Computed values

Si–N bond cleavage by aqueous OH⁻ in the silicon nitride cluster model Si(NHSiH3)3-NH2, 3 added explicit waters, c(etchant) = 1 mol/L, along the associative path
functional: ωB97M-V/SMD//B3LYP-D4
remark: this method missed its lab check; the change with temperature is unreliable; ωB97M-V's Si-N barriers are far below those from measured etch rates
Gibbs energy barrier at 80 °C (largest rise from the reactants or any minimum reached first): 65.0 kJ/mol
log10 of the Eyring rate per bond in s⁻¹ (80 °C, 1 mol/L of etchant): 3.3